Formula; Symmetry; System; Theory; Remark; Result
rutile TiO2 with 2 Sc for Ti and 1 W for Ti in 8 formula units; -; lowest arrangement found, stress-free, space group Imm2, the ideal rutile cell's axes a ≤ b; r2SCAN+rVV10; "this method missed its lab check; the cell is polar, so this may be a frozen ferroelectric's response; undoped rutile TiO2 comes out much too soft"; "a-axis soft-mode frequency 125 cm-1; soft phonon frequency for polarization along b 125 cm-1; ω_soft (E ∥ c) 100 cm-1; soft-mode dielectric strength normalised to the sum over all polar phonons (E ∥ a) 0.14; b-axis soft-mode contribution normalized to the b-axis ionic dielectric constant 0.14; fraction of the c-axis ionic permittivity due to the soft mode 0.64"
Cu; Fm-3m; isolated 0.76 nm thick (110) slab, thickness: 6 atomic layers, adsorbate: F (ordered, top side only), coverage: 5.5 atoms/nm²; RPBE on rescaled r2SCAN geometries; this method missed its lab check on elements' work functions; electron work function W, mean of the top and bottom sides 5.10 eV
the reaction Al(CH3)2* + TaBr5* → Al(CH3)2Br* + TaBr4* on Al-terminated Al3Ta(110); -; -; optB88-vdW//rev-vdW-DF2; "the same calculation in rev-vdW-DF2 missed its lab check; a lower minimum lies just before the saddle; the top lies below the separated reactants or products"; ETS − EIS, with the reactants adsorbed separately as the initial state -0.13 eV
dissociation step CH3OH(ad) → CH3(ad) + OH(ad) on β-Mo2N(001) with mixed Mo/N termination; -; -; rev-vdW-DF2; -; "stretched C-O bond length in the TS geometry (bond breaking) 2.07 angstrom; magnitude of the imaginary frequency at the transition state in the rigid-slab approximation 502 cm-1; q_Bader(ads) at the TS -0.41 e; ΔE_ZPE‡ for the forward reaction -0.16 eV"
gaseous ZnMe(StBu)⁺; -; doublet, cation of: (tert-butanethiolato)(methyl)zinc; ωB97X-D3(BJ); -; "central atom–ligand distance d(Zn–C) 1.920 angstrom; internuclear separation R(Zn–S) 2.299 angstrom; ∠C–Zn–S 179 °"
amorphous InGaZnO4 generated with a cooling rate of 3 K/ps; -; "O atom (bonded to 4 In and 1 Zn; 2.68 Å from the defect) at an O vacancy holding one H (charge -1; as H on metal; the missing O was bonded to 2 In and 1 Ga; nearest metals Ga at 1.7 Å, In at 1.8 Å, In at 2.2 Å, Ga at 3.3 Å and Zn at 3.5 Å)"; HSE06 on r2SCAN geometries; "such values missed their lab check; a learned potential made the glass; it may ionize in a larger cell; metals trap two of the electrons, and in HSE06 such forms are almost never as stable as charge +1"; C_Q(¹⁷O) -2.40 MHz
NbO + H⁺ + 2e⁻ channel in the electron ionization of gas-phase Nb(O)H; -; -; ωB97M-V//ωB97X-D3(BJ); not checked against measurements; thermochemical onset at 0 K 16.23 eV
HfO2; Pca21; Pd_i; r2SCAN; -; nearest-neighbour Pd–O distance, charge state -4 2.13 angstrom
diamond cubic Si; Fd-3m; C on Si's site next to S on Si's site, charge 0, atom: S with 3 Si at 2.30 to 2.31 Å, part of the defect; HSE06 ΔSCF on r2SCAN geometries; "such values missed their lab check, which had only other elements; one k-point can split like atoms by about 0.3 eV; less sure, as charge may have moved towards the hole"; S 2p binding energy minus that of sulfur substituting for silicon in charge state 0 0.19 eV
Si4O5N2 in the amorphous state; -; one HF molecule, closest guest–host pair H···O at 1.80 Å, in one cell's bottleneck, bounded by a ring of 8 Si, 3 N and 5 O and centred 1.91 Å from the nearest atom of the glass without the guest; PBE0-D3(BJ) on r2SCAN+rVV10 geometries; "not checked against measurements; a learned potential made the glass; for the intact gas, which may also react with the glass"; "permeation activation energy EP (maximum along the most favorable pathway through the glass, measured from the free gas) 0.71 eV; energy barrier for diffusion along the easiest path through the glass (highest point minus lowest-energy site) 1.13 eV"
amorphous In-Ga-Zn-O (In:Ga:Zn = 2:1:2); -; "In atom (bonded to 4 O; to 5 O without the defect; 3.95 Å from the defect) at interstitial H (charge -1; as H on metal; nearest metals Zn at 1.6 Å, In at 2.1 Å, Zn at 2.5 Å, Ga at 2.5 Å and Zn at 3.2 Å)"; r2SCAN; "such values missed their lab check, which had only other elements; a learned potential made the glass; usually not the lowest form at this charge; includes a lasting rearrangement of the glass"; "¹¹⁵In quadrupolar coupling constant C_Q 263 MHz; quadrupole asymmetry parameter η 0.41"
ordered Hf0.5Zr0.5O2; P21; S_O, ordered alloy, 2a site coordinated by 2 Zr, 1 Hf and 1 O at an average distance of 2.21 Å; G₀W₀@r2SCAN + r2SCAN relaxation energies; "the host's gap may be too narrow; not converged with the cell's size; not checked against measurements"; (0/2+) thermodynamic transition level above the valence band edge 1.92 eV
an NbOI2-type monolayer of NbOCl2; -; relaxed from a polar start; r2SCAN; not checked against measurements; "energy of the valence band top measured from the vacuum level above -6.291 eV; CBM vs. vacuum (top surface) -5.153 eV"
zinc-blende InP; -; Fe_In, total magnetic moment 5 μB for q = 0 and 4 μB for q = -1; DD-r2SCAN; "this level is far from its measurements; such values missed their lab check"; "relaxation energy in charge state 0, from the equilibrium geometry of charge state -1 0.11 eV; S (q = 0, from the q = -1 geometry) 4.7; effective mode energy in charge state 0, one-dimensional 0/-1 configuration coordinate 20 meV; relaxation energy in charge state -1, from the equilibrium geometry of charge state 0 0.11 eV; S (q = -1, from the q = 0 geometry) 4.7; effective mode energy in charge state -1, one-dimensional 0/-1 configuration coordinate 21 meV"
Ru; P63/mmc; 1/3[-12-10](10-10) slip, stretched by 3% perpendicular to the plane, with the work term for that constant stress included; r2SCAN; -; slip vector magnitude 2.704 angstrom
bare TiN (100) substrate; -; "surface Ti atom (bonded to 5 N, and to N of the adsorbate; 0.2 Å above the adsorbate-free surface's top heavy atom) beside intact adsorbed NO, adsorbate coverage of 0.86 per nm²"; PBEsol ΔSCF on r2SCAN+rVV10 geometries; "its lab check passed, but had no case like this; its calibration, in a metal, may not carry over"; Ti 2p3/2 core-level binding energy relative to EF (calibrated against one experimental peak) 454.59 eV
3C-SiC; -; Ga_Si, most favourable atomic arrangement for each defect charge; HSE06; not checked against measurements; "lowest principal elastic dipole moment at charge 0 (positive sign: defect expands the lattice) 2.2 eV; intermediate eigenvalue of the elastic dipole tensor in charge state 0 (positive for lattice expansion) 8.8 eV; highest principal component of the elastic dipole tensor, P_max (charge state 0, positive for expansion of the host) 8.8 eV"
reaction Ni(tmeda)Cl* → NiCl* + tmeda* on Si-terminated NiSi2(111); -; tmeda: tetramethylethylenediamine; rev-vdW-DF2; this method puts whole depositions too far uphill; ΔE_rxn (species adsorbed separately) -0.16 eV
elementary step Ru(C2H4)Cl(CO)3* + * → RuCl(CO)3* + C2H4* on Al-terminated RuAl(100); -; -; harmonic transition-state theory on r2SCAN+rVV10//rev-vdW-DF2; "the same calculation in rev-vdW-DF2 missed its lab check on barriers; further bonds break past the saddle"; "log10(k1/s⁻¹), forward step, T = 200 °C 4.6; log10(k1/s⁻¹), forward step, T = 300 °C 6.3; log10(k1/s⁻¹), forward step, T = 400 °C 7.5; log₁₀(k_−1/s⁻¹), reverse step, per site with θ = 1 for each reacting adsorbate, T = 300 °C -0.3"
gaseous RuH(CO)4; -; name: tetracarbonylhydridoruthenium; ωB97X-D3(BJ); -; largest C–Ru–H bond angle 173 °
hydroxyl-terminated α-Al2O3(0001), 15.3 bridging OH per nm²; -; "reaction O-H* + (O)2AlMe* → (O)3Al* + CH4 (later ligand exchange; following O-H* + AlMe3 → O-AlMe2* + CH4 and then O-H* + O-AlMe2* → (O)2AlMe* + CH4; the grafted Al is bonded to one Al, two O and one OH of the surface), in-plane supercell area 1.37 nm²"; HSE06-D3(BJ)//r2SCAN+rVV10; not checked against measurements; "reaction energy including product desorption 1.86 eV; reaction energy to separated products at the most favorable site found 1.41 eV"
the reaction HiPr-amd* → iPr-amd* + H* on Co(0001); -; HiPr-amd: N,N'-diisopropylacetamidine, iPr-amd: N,N'-diisopropylacetamidinate; harmonic transition-state theory on rev-vdW-DF2; this method missed its lab check on barriers; "log10(k1/s⁻¹), forward step, T = 200 °C 7.4; log10(k1/s⁻¹), forward step, T = 300 °C 8.5; log10(k1/s⁻¹), forward step, T = 400 °C 9.3; log₁₀(k_−1/s⁻¹), reverse step, per site with θ = 1 for each reacting adsorbate, T = 300 °C 3.5; log10 of the reactive uptake coefficient per gas-surface collision at T = 300 °C -0.1"
bare NiSi(010), in the setting Pnma, whose b is the shortest axis; -; "C atom (in C3H5O; bonded to 2 H and 2 C) of reacted EtCOOH (split into C3H5O (on Ni and Si) and OH (on Si)), coverage 0.89 per nm²"; r2SCAN ΔSCF on r2SCAN+rVV10 geometries; "not checked against measurements; the thin slab distorts; the surface is metastable, as it has a lower form; other products may be lower"; "core-level C 1s binding-energy shift (relative to C bonded to 2 H and 2 C in gaseous EtCOOH, after adding the adsorbate-free surface's work function) -2.39 eV; initial-state part of the C 1s shift (relative to C bonded to 2 H and 2 C in gaseous EtCOOH, after adding the adsorbate-free surface's work function) 0.00 eV; final-state (screening) part of the C 1s shift (relative to C bonded to 2 H and 2 C in gaseous EtCOOH, after adding the adsorbate-free surface's work function) -2.39 eV"
gas-phase reaction AsH2(NEt2) → AsH2(NHEt) + C2H4; -; -; transition-state theory on ωB97M-V//PBE0-D3(BJ); not checked against measurements; "log10 k∞ (s⁻¹) at 200 °C -16.9; log10 k∞ (s⁻¹) at 300 °C -11.6; log10 k∞ (s⁻¹) at 400 °C -7.8"
O_i defect in amorphous In-Ga oxide, cation ratio In:Ga = 1:2; -; site of a peroxide dumbbell at defect charge 0, one O lying 1.95 Å from Ga and 2.36 Å from In, its partner 1.91 Å from Ga and 2.17 Å from In, Fermi level at EC, half of one O2 molecule as reference; HSE06; "a learned potential made the glass; not checked against measurements, and a related check on crystals missed; a single hole may be bound too weakly; one site in one model; includes a lasting rearrangement of the glass"; energy of formation for charge state -1 0.14 eV
gas-phase reaction SeCl(NEtMe) → SeCl + NEtMe; -; -; ωB97M(2)//PBE0-D3(BJ); not checked against measurements; bond-breaking enthalpy at 298 K 239.4 kJ/mol
α-quartz SiO2; -; P_O; r2SCAN; this charge state isn't settled; "nearest-neighbour P–O distance, charge state +5 1.70 angstrom; off-centre displacement of the P atom at charge +5 1.66 angstrom; nearest-neighbour P–O distance, charge state +3 1.81 angstrom; off-centre displacement of the P atom at charge +3 1.46 angstrom; nearest-neighbour P–O distance, charge state +2 1.85 angstrom; off-centre displacement of the P atom at charge +2 1.07 angstrom"
polar orthorhombic (Pca21) Hf0.5Zr0.5O2 with Al on 12.5% of the cation sites, Ge on 6.25% of the cation sites and compensating vacancies on 3.12% of the O sites; -; stress-free, one quasi-random Hf13Zr13Al4Ge2O62 cell, uniform polarization reversal through the tetragonal structure; HSE06 on r2SCAN+rVV10 geometries; "not checked against measurements; the polar phase is strongly distorted; the tetragonal structure is distorted; the reversed state isn't stable"; barrier to the t-phase 12.5 meV per formula unit
subsurface interstitial O under the Ir(111) surface; -; the most weakly bound atom of an adsorbed layer of 5.2 O atoms/nm² (3 per cell), with the others left on the surface, most stable site 2.15 to 4.3 Å deep; RPBE on rescaled rev-vdW-DF2 geometries; the same calculation in rev-vdW-DF2 missed its lab check on pure metals; energy relative to adsorbed O 3.83 eV
gaseous Nb2I10 in the saturated vapor over solid Nb2I10; -; molecular solid, space group: P-1, formula units per primitive cell: 1; r2SCAN-D4//rev-vdW-DF2; "the same calculation in rev-vdW-DF2 missed its lab check on differences between like compounds; melting and decomposition are ignored; the crystal's vibrations may need more k-points"; gas-phase mole fraction at the 1 Torr saturation temperature 7.9e-07
amorphous Ga-Zn oxide (Ga:Zn = 1:1); -; O atom (bonded to 3 Zn at 1.84 to 1.94 Å), defect-free, quenched sample 1; HSE06 on r2SCAN geometries; "such values missed their lab check; a learned potential made the glass"; C_Q(¹⁷O) 4.35 MHz
gas-phase reaction Co(acac)2 → Co(acac)(CH3) + CH3C(O)CHCO; -; acac: acetylacetonate; transition-state theory on ωB97M-V//PBE0-D3(BJ) with Lindemann falloff; "this method missed its lab check on main-group rates; the saddle lies below the separated products; a bond opens before this saddle, over an unknown barrier"; lg(k_upper / s⁻¹) at 300 °C, 100 Pa of N2 -8.4